According to r²SCAN, a neutral H interstitial in La2CoPtO6 in P21/c (40-atom cell) has a max. displacement of host atoms of 0.249 Å.

According to r²SCAN, Ca2PtPdSn4 in Amm2 has a N(E) within ~0.4 eV of E_F of 0.317 states/eV per atom.

At the r²SCAN level, a Ge_P center (site 2 of 2) in lithium titanium pyrophosphate in P2_1 (1 of 8 replaced) shows a substitutional energy of 1.7 eV.

At the GGA-PBEsol level, yttrium tantalate in I4_1md shows a Debye temperature derived from elastic moduli of 423.7 K.

According to GGA-PBEsol, a (010)-oriented surface of Mg2RaS3 in Immm (7.8-Å-thick slab) has an electron affinity χ of 2.7 eV.

According to HSE, CdMgO3Zn in P-4m2 has a calculated maximum gap around the Fermi energy of 2.264 eV and a calculated HOMO-LUMO gap of 2.264 eV.

At the SOGGA level, a V_Y^0 center (site 1 of 4) in ScSe7Y4 in Cm (36-atom cell, μ_i = μ_i(pure element)) (remark: doubtful: it includes the strain energy of another functional's geometry) shows a defect formation enthalpy ΔH_f of 3.9 eV.

According to HSE, a (100)-oriented surface of ordered AlP0.5As0.5 in Pmn2_1 (7.9-Å-thick slab) has a calculated smallest direct gap of 2.535 eV.

At the HSE12s level, a (010)-oriented slab of CaO3 (about 9 Å thick, with selenium in place of the outermost oxygen) shows an electron affinity χ of 3.6 eV.

According to HSE, a (001)-oriented surface of BaGe6Ir4 in I-42m (4.5-Å-thick slab) (remark: doubtful: it includes the strain energy of another functional's geometry) has a surface energy σ of 1.3 J/m².

At the GGA-PBEsol level, a (100) film of BaZn2InSn (about 9 Å thick (on the ordered crystal's own axes)) (remark: doubtful) shows a N(E) within ~0.2 eV of E_F of 0.408 states/eV per atom.

According to GGA-PBEsol, a Pt_Ir center in Ir4MgY in F-43m (x_Pt = 6.25%) (remark: doubtful: the k-mesh, or the interpolation on it, may be too coarse) has a N(E) within ~0.4 eV of E_F of 0.777 states/eV per atom.

At the GAM level, a V_W^0 center (site 2 of 3) in C6NbTa2W3 in Cm (24-atom simulation cell) shows a N(E) within ~0.4 eV of E_F of 0.423 states/eV per atom.

According to HSE, a (11-20)-oriented surface of PRbZn in P-6m2 (8.1-Å-thick slab) has a mean NN distance of 2.598 Å, a film thickness (nucleus to nucleus) of 7.412 Å and a separation of the closest pair of atoms of 2.201 Å.

At the HSE level, an Au_Pt center in Pt4Ru5 in I4/mmm (1 of 12 replaced) shows a substitutional energy of 1.2 eV.

At the optB86b-vdW level, Mo3Cr2N5 in P-6m2 shows a N(E) within ~0.4 eV of E_F of 0.676 states/eV per atom.

According to PET-OMat-S+D3(BJ) (machine-learned potential), a (100)-oriented surface of HgMg2Se4Zn in I-42m (8.9-Å-thick slab) has a surface energy σ of 0.9 J/m².

According to HSE, Bi3Cs3S3Se2Te in Cm has an electron effective mass m* of 0.22 m_0.

According to revPBE0, Bi2SiSnTe6 in P31m (remark: doubtful: it includes the strain energy of another functional's geometry) has an enthalpy of mixing ΔH_mix from the P-31m end members SnBiTe3 and SiBiTe3 of 7.351 meV/atom.

According to GGA-PBEsol, a Hf_Cu center in chalcopyrite BCuSe2 (1 of 8 replaced) has a substitutional energy of 2.6 eV.

At the GGA-PBEsol level, the (010) surface of Pd6NiAl2 in Fmmm (10.3 Å film) shows a surface energy σ of 1.7 J/m².

At the r2SCAN+SOC level, a Zn_In^0 center in Au2InZn2 in I4/mmm (25-atom simulation cell) shows a N(E) within ~0.4 eV of E_F of 0.318 states/eV per atom.

At the MVS level, TaWV2S8 in Pmm2 shows a N(E) within ~0.4 eV of E_F of 0.310 states/eV per atom, a near-E_F spin polarization of -24.35 % and a largest on-site spin moment of 1.271 μB.

At the PET-OMat-S (machine-learned potential) level, a (110)-oriented surface of CoNi5 in P4/mmm (5.2-Å-thick slab) shows a surface energy σ of 2.5 J/m².

At the GGA-PBEsol level, La2P2RhRu3Si2 in C2 shows an enthalpy of formation of -1.1 eV per atom.

At the HSE level, a (010)-oriented surface of Al2InN3 in Cc (14.6-Å-thick slab) shows a surface energy σ of 2.0 J/m².

According to HSE06+D3(BJ), ordered Ta0.5Nb0.5S2 in P2/m (remark: doubtful: it includes the strain energy of another functional's geometry) has an enthalpy of mixing ΔH_mix from the R-3m end members TaS2 and NbS2 of -2.721 meV/atom.

At the r²SCAN level, a La_i^0 center in BiLa14Mg in P4/mmm (32-atom simulation cell) (remark: doubtful: the result may have an error that comes from the set-up or the analysis) shows a max. displacement of host atoms of 2.493 Å.

At the LDA level, Be3CuS4 in P-43m shows a N(E) within ~0.4 eV of E_F of 0.511 states/eV per atom.

According to r2SCAN+rVV10, CrPO5 in P4/n (remark: doubtful) has a hole effective mass (harmonic mean over directions) of 4.695 m_0.

According to HSE, a (100)-oriented surface of As2Ga3In2Sb3 in Imm2 (8.6-Å-thick slab) has a calculated smallest direct gap of 1.001 eV.

According to GGA-PBEsol, an I_Se center in HgPd5Se in P4/mmm (1 of 4 replaced) has a substitutional energy of 1.2 eV.